fluorine interstitial (F_i) in amorphous In-Ga oxide with In:Ga = 1:2, -1 charge state, F as fluoride coordinated to one Ga (1.99 Å) and two In (2.17, 2.26 Å) | r2SCAN (remark: a learned potential made the glass) | harmonic frequency of the defect's highest localized mode with the host clamped 449 1/cm | net Bader charge of that fluorine atom -0.80 e
one N atom replacing one O atom in amorphous In-Ga-Zn oxide (In:Ga:Zn atomic ratio 1:2:1), charge -1, as a nitride ion, with N bonded to Ga at 1.83 Å, Ga at 1.86 Å, In at 2.05 Å | r2SCAN (remark: a learned potential made the glass) | harmonic frequency of the defect's highest localized mode with the host clamped 789 1/cm | net Bader charge of that nitrogen atom -1.61 e
amorphous InGaZnO$_4$ with one O atom replaced by N, charge -1, as a nitride ion, with N bonded to Ga at 1.88 Å, Zn at 1.98 Å, Ga at 2.00 Å, In at 2.12 Å | r2SCAN (remark: a learned potential made the glass) | harmonic frequency of the defect's highest localized mode with the host clamped 714 1/cm | net Bader charge of that nitrogen atom -1.56 e
fluorine substituting for oxygen in amorphous gallium zinc oxide with Ga:Zn = 1:5, fluorine incorporated as fluoride, binding three zinc atoms at 2.07, 2.12 and 2.19 Å, defect charge +1 | r2SCAN (remark: a learned potential made the glass) | harmonic frequency of the defect's highest localized mode with the host clamped 288 1/cm | net Bader charge of that fluorine atom -0.80 e
F on O's site in amorphous In-Ga-Zn oxide (In:Ga:Zn = 2:3:1), charge -1, as a fluoride ion, with two electrons trapped near it, with F bonded to Ga at 1.89 Å, In at 2.30 Å, Ga at 2.35 Å | r2SCAN (remark: a learned potential made the glass; in a larger cell the conduction band may take its electrons) | harmonic frequency of the defect's highest localized mode with the host clamped 434 1/cm | net Bader charge of that fluorine atom -0.79 e
one F atom replacing one O atom in amorphous In-Ga-Zn oxide (In:Ga:Zn atomic ratio 4:1:1), charge +1, as a fluoride ion, with F bonded to In at 2.26 Å, In at 2.30 Å, In at 2.30 Å, In at 2.31 Å | r2SCAN (remark: a learned potential made the glass) | harmonic frequency of the defect's highest localized mode with the host clamped 354 1/cm | net Bader charge of that fluorine atom -0.80 e
one N atom replacing one O atom in amorphous In-Ga-Zn oxide (In:Ga:Zn atomic ratio 3:2:1), charge -1, as a nitride ion, with N bonded to Ga at 1.86 Å, Ga at 1.95 Å, In at 2.16 Å, In at 2.28 Å | r2SCAN (remark: a learned potential made the glass) | harmonic frequency of the defect's highest localized mode with the host clamped 716 1/cm | net Bader charge of that nitrogen atom -1.58 e
interstitial F in amorphous In-Zn oxide (In:Zn = 5:1), charge -1, as a fluoride ion, with F bonded to In at 2.14 Å, In at 2.21 Å | r2SCAN (remark: a learned potential made the glass) | harmonic frequency of the defect's highest localized mode with the host clamped 376 1/cm | net Bader charge of that fluorine atom -0.79 e
oxygen interstitial (O_i) in amorphous In-Ga oxide with In:Ga = 3:1, charge -2, as an oxide ion, with O bonded to In at 2.06 Å, In at 2.13 Å, In at 2.14 Å | r2SCAN (remark: a learned potential made the glass) | harmonic frequency of the defect's highest localized mode with the host clamped 582 1/cm | net Bader charge of that oxygen atom -1.29 e
fluorine substituting for oxygen in amorphous gallium zinc oxide with Ga:Zn = 2:1, defect charge +1, fluoride anion with Ga–F and Zn–F bonds of 1.85 and 2.07 Å, respectively | r2SCAN (remark: a learned potential made the glass) | harmonic frequency of the defect's highest localized mode with the host clamped 482 1/cm | net Bader charge of that fluorine atom -0.79 e
Cl interstitial in amorphous In-Ga-Zn-O (In:Ga:Zn = 5:1:3), charge -1, as a chloride ion, with Cl bonded to Zn at 2.54 Å, Zn at 2.54 Å, Zn at 2.62 Å, In at 2.93 Å | r2SCAN (remark: a learned potential made the glass) | harmonic frequency of the defect's highest localized mode with the host clamped 219 1/cm | net Bader charge of that chlorine atom -0.69 e
a-Ga$_2$O$_3$ with interstitial O, charge -2, as an oxide ion, with O bonded to Ga at 1.86 Å, Ga at 1.94 Å, Ga at 2.03 Å | r2SCAN (remark: a learned potential made the glass) | harmonic frequency of the defect's highest localized mode with the host clamped 625 1/cm | net Bader charge of that oxygen atom -1.32 e
fluorine substituting for oxygen in amorphous gallium zinc oxide with Ga:Zn = 1:1, defect charge +1, fluoride anion with Ga–F and Zn–F bonds of 1.83 and 1.98 Å, respectively | r2SCAN (remark: a learned potential made the glass) | harmonic frequency of the defect's highest localized mode with the host clamped 527 1/cm | net Bader charge of that fluorine atom -0.77 e
nitrogen substituting for oxygen in amorphous gallium zinc oxide with Ga:Zn = 1:2, charge -1, as a nitride ion, with N bonded to Ga at 1.85 Å, Ga at 1.86 Å, Zn at 1.89 Å | r2SCAN (remark: a learned potential made the glass) | harmonic frequency of the defect's highest localized mode with the host clamped 748 1/cm | net Bader charge of that nitrogen atom -1.57 e
fluorine interstitial (F_i) in amorphous In-Ga oxide with In:Ga = 1:1, fluorine incorporated as fluoride, binding three indium atoms at 2.21, 2.32 and 2.39 Å, defect charge -1 | r2SCAN (remark: a learned potential made the glass) | harmonic frequency of the defect's highest localized mode with the host clamped 342 1/cm | net Bader charge of that fluorine atom -0.81 e
one Cl atom replacing one O atom in amorphous In-Ga-Zn oxide (In:Ga:Zn atomic ratio 10:1:1), charge -1, as a chloride ion, with two electrons trapped near it, with Cl bonded to Zn at 2.41 Å, In at 2.55 Å, In at 2.65 Å, In at 2.89 Å | r2SCAN (remark: a learned potential made the glass; in a larger cell the conduction band may take its electrons) | harmonic frequency of the defect's highest localized mode with the host clamped 248 1/cm | net Bader charge of that chlorine atom -0.64 e
fluorine interstitial (F_i) in amorphous In-Zn oxide with In:Zn = 1:3, -1 charge state, F as fluoride coordinated to one Zn (2.00 Å) and two In (2.36, 2.47 Å) | r2SCAN (remark: a learned potential made the glass) | harmonic frequency of the defect's highest localized mode with the host clamped 355 1/cm | net Bader charge of that fluorine atom -0.82 e
chlorine substituting for oxygen in amorphous indium zinc oxide with In:Zn = 1:5, charge +1, as a chloride ion, with Cl bonded to Zn at 2.51 Å, In at 2.60 Å, Zn at 2.62 Å, In at 2.63 Å | r2SCAN (remark: a learned potential made the glass) | harmonic frequency of the defect's highest localized mode with the host clamped 273 1/cm | net Bader charge of that chlorine atom -0.66 e
one N atom replacing one O atom in amorphous In-Ga-Zn oxide (In:Ga:Zn atomic ratio 1:1:4), charge -1, as a nitride ion, with N bonded to Ga at 1.89 Å, Zn at 1.99 Å, Zn at 2.06 Å, In at 2.10 Å | r2SCAN (remark: a learned potential made the glass) | harmonic frequency of the defect's highest localized mode with the host clamped 673 1/cm | net Bader charge of that nitrogen atom -1.54 e
N on O's site in amorphous In-Ga-Zn oxide (In:Ga:Zn = 1:3:2), charge -1, as a nitride ion, with N bonded to Ga at 1.86 Å, Ga at 1.86 Å, Ga at 2.02 Å, In at 2.19 Å | r2SCAN (remark: a learned potential made the glass) | harmonic frequency of the defect's highest localized mode with the host clamped 823 1/cm | net Bader charge of that nitrogen atom -1.63 e
interstitial F in amorphous In-Ga-Zn oxide (In:Ga:Zn = 2:2:1), charge -1, as a fluoride ion, with F bonded to In at 2.12 Å, In at 2.18 Å, In at 2.60 Å | r2SCAN (remark: a learned potential made the glass) | harmonic frequency of the defect's highest localized mode with the host clamped 432 1/cm | net Bader charge of that fluorine atom -0.80 e
F on O's site in amorphous In-Ga-Zn oxide (In:Ga:Zn = 3:1:2), charge +1, as a fluoride ion, with F bonded to Zn at 2.10 Å, In at 2.15 Å, In at 2.29 Å | r2SCAN (remark: a learned potential made the glass) | harmonic frequency of the defect's highest localized mode with the host clamped 389 1/cm | net Bader charge of that fluorine atom -0.80 e
one F atom replacing one O atom in amorphous In-Ga-Zn oxide (In:Ga:Zn atomic ratio 3:1:1), q = +1, In–F–In bridging fluoride, bond lengths 2.09 and 2.14 Å | r2SCAN (remark: a learned potential made the glass) | harmonic frequency of the defect's highest localized mode with the host clamped 431 1/cm | net Bader charge of that fluorine atom -0.78 e
fluorine substituting for oxygen in amorphous indium zinc oxide with In:Zn = 2:1, charge -1, as a fluoride ion, with two electrons trapped near it, with F bonded to Zn at 2.01 Å, In at 2.21 Å | r2SCAN (remark: a learned potential made the glass; the ion has left its site, so it's more like an interstitial near a neutral vacancy; in a larger cell the conduction band may take its electrons) | harmonic frequency of the defect's highest localized mode with the host clamped 351 1/cm | net Bader charge of that fluorine atom -0.81 e